Calculated properties

tetragonal AlBP$_2$ (P$\bar{4}$m2, no. 115), uniaxially strained by -1.5% along [110] / PBEsol+D3(BJ) / E(ε) − E(0) 1.327 meV/atom / uniaxial stress (+ tensile, − compressive) -1.782 GPa
rhombohedral Sn$_3$SeS$_5$ (R3, no. 146), uniaxially strained by -1.5% along [11$\bar{2}$0] / rVV10 / E(ε) − E(0) 1.680 meV/atom / uniaxial stress (+ tensile, − compressive) -1.490 GPa
orthorhombic Mg$_2$Cd$_3$S$_4$Se (Imm2, no. 44), (001)-plane biaxial strain: -0.75% / r2SCAN-L / E(ε) − E(0) 0.576 meV/atom / average in-plane normal stress (+ tensile, − compressive) -0.322 GPa
rock-salt ZrN, uniaxially strained by -2.4% along [001] / PET-OMat-S (machine-learned potential) / E(ε) − E(0) 10.65 meV/atom / uniaxial stress (+ tensile, − compressive) -12.25 GPa
orthorhombic ordered Mg$_{0.75}$Zn$_{0.25}$O (Cmmm, no. 65), (001)-plane biaxial strain: +1.2% / PET-MAD-S 1.6 (machine-learned potential) / E(ε) − E(0) 3.022 meV/atom / average in-plane normal stress (+ tensile, − compressive) 4.246 GPa
orthorhombic MgCd$_2$Se$_3$ (Cmc2$_1$, no. 36), (001)-plane biaxial strain: +1% / DFT (PBEsol) / E(ε) − E(0) 1.335 meV/atom / average in-plane normal stress (+ tensile, − compressive) 0.775 GPa
Ag2ZnPbS4 (I-4), -0.5% biaxial strain in the (001) plane / r2SCAN meta-GGA / E(ε) − E(0) 0.173 meV/atom / average in-plane normal stress (+ tensile, − compressive) -0.238 GPa
NiAs-type MgSe (P6$_3$/mmc, no. 194), (0001)-plane biaxial strain: +1.5% / r2SCAN+D3(BJ) / E(ε) − E(0) 4.454 meV/atom / average in-plane normal stress (+ tensile, − compressive) 2.348 GPa
trigonal Cd$_3$Zn$_3$S$_2$Se$_4$ (P3m1, no. 156), uniaxially strained by +1.6% along [1$\bar{1}$00], zero transverse strain / r2SCAN+D3(BJ)-ATM / E(ε) − E(0) 1.672 meV/atom / uniaxial stress (+ tensile, − compressive) 1.364 GPa
BaAlGaSe4 (Ama2), -3% uniaxial strain along [001] / DFT (PBEsol) / E(ε) − E(0) 5.532 meV/atom / uniaxial stress (+ tensile, − compressive) -2.084 GPa
cubic BAs (F$\bar{4}$3m, no. 216), shear strain of +3.38% between the [110] and [001] directions / GFN1-xTB (tight binding) / E(ε) − E(0) 7.162 meV/atom / shear component of the stress tensor 5.195 GPa
orthorhombic ordered Ba$_{0.75}$Ca$_{0.25}$Te (Cmmm, no. 65), (001)-plane biaxial strain: +2% / DFT-LDA / E(ε) − E(0) 5.928 meV/atom / average in-plane normal stress (+ tensile, − compressive) 1.270 GPa
trigonal FrRbAg$_2$Te$_2$ (P$\bar{3}$m1, no. 164), shear strain of +1.12% between the [11$\bar{2}$0] and [1$\bar{1}$00] directions / r2SCAN meta-GGA / E(ε) − E(0) 0.248 meV/atom / shear component of the stress tensor 0.194 GPa
monoclinic InAlTe$_3$ (P2$_1$/m, no. 11), shear strain of +2.4% between the [010] and [001] directions / rVV10 / E(ε) − E(0) 0.361 meV/atom / shear component of the stress tensor 0.136 GPa
trigonal TlSbTeO$_6$ (P312, no. 149), (0001)-plane biaxial strain: -1% / r2SCAN meta-GGA / E(ε) − E(0) 2.581 meV/atom / average in-plane normal stress (+ tensile, − compressive) -2.491 GPa
3C-AlN, shear strain of +3.38% between the [110] and [001] directions / MEAM (force field) / E(ε) − E(0) 3.640 meV/atom / shear component of the stress tensor 3.321 GPa